Computed values

Within rVV10, an ultrathin sheet of P2S6V (No. 146) (number of layers: 1) is found to have a formation energy of -0.42 eV per atom.
As2CrCuSr (No. 119) was studied in r2SCAN+rVV10 (remark: doubtful: it includes the strain energy of another functional's geometry), where its formation energy equals -0.67 eV per atom.
HfSe2Te6TiZr2 (No. 1) was studied in HSE06+D3(BJ) (remark: doubtful: it includes the strain energy of another functional's geometry), where its formation energy equals -1.07 eV per atom.
La2MgNbO6 (No. 148) was studied in HSE06 (remark: doubtful: it includes the strain energy of another functional's geometry), where its formation energy equals -3.11 eV per atom.
Within HSE06+D3(BJ), an ultrathin sheet of Cu2S4V (No. 111) (number of layers: 1) (remark: doubtful: it includes the strain energy of another functional's geometry) is found to have a formation energy of -0.37 eV per atom.
Ga2In3P4Sb (No. 8) was studied in r2SCAN+D3(BJ)-ATM (remark: doubtful: it includes the strain energy of another functional's geometry), where its formation energy equals -0.35 eV per atom.
Within HSE06, S2SeSiY4 (No. 10) is found to have a formation energy of -1.89 eV per atom.
TiMoVO6 (P42nm) was studied in LDA (remark: doubtful: it includes the strain energy of another functional's geometry), where its formation energy equals -2.73 eV per atom.